Simulation summary

[RPBE//rev-vdW-DF2] MoF2/Mo(110) adsorption system (remark: the same calculation in rev-vdW-DF2 missed its lab check): formation energy (reference species: Mo(s), HF(g), H2(g)) = -1.42 eV
[rev-vdW-DF2] incoming C atom adsorbed on Ru(10-15) with 14.8 O per nm² already on the surface, 1.35 nm² cell (remark: this method missed its lab check on clean surfaces; the surface itself rearranges; the layer rearranges into a higher form than its reference, and a lower one may exist; the search may have missed a lower arrangement of the layer): formation energy relative to CH4(g) and H2(g) = 2.24 eV, ΔΔE_ads vs. clean surface (positive = weaker binding) = 1.21 eV
[RPBE//rev-vdW-DF2] CH3N(CH)NH2/Rh(111) adsorption system (remark: the same calculation in rev-vdW-DF2 missed its lab check): E_f [CH4(g)/NH3(g)/H2(g) reference] = 4.23 eV
[HSE06 (relaxed in HSE06)] one N atom replacing one O atom in a-InGaZnO4 at a reduced density of 5.24 g/cm³, at an O site originally bonded to Ga at 1.80 Å, Ga at 1.87 Å, Zn at 1.95 Å, Fermi level at the conduction band minimum, against ½N2 and ½O2 (remark: a learned potential made the glass; not checked against measurements, and a related check on crystals missed; one site in one model): energy required to form the defect in charge state +1 = 6.12 eV, energy required to form the defect in charge state 0 = 4.63 eV, energy required to form the defect in charge state -1 = 4.04 eV
[r2SCAN+rVV10//rev-vdW-DF2] CH2CHCHC/Ir(211) adsorption system (remark: the same calculation in rev-vdW-DF2 missed its lab check): formation energy relative to CH4(g) and H2(g) = 2.76 eV